Calculated properties

* SnGe2SiSe8 (#81), neutral antisite Sn on the Si sublattice, 48-atom cell: DFT-HSE06 average nearest-neighbor outward relaxation at the defect site 0.258 Å, maximum host-atom displacement 0.259 Å
* Cd5Se2STe2 (#44): Stillinger-Weber (force field) shear modulus (VRH average) 26.72 GPa, VRH-averaged elastic modulus E 67.94 GPa, Γ-point frequency of the computational cell's topmost phonon branch 343.1 cm^-1, mixing enthalpy with respect to Imm2 Cd5S3Te2 and Imm2 Cd5Se3Te2 1.860 meV per atom, VRH Poisson's ratio 0.271, isotropic aggregate V_P 3.872 km s⁻¹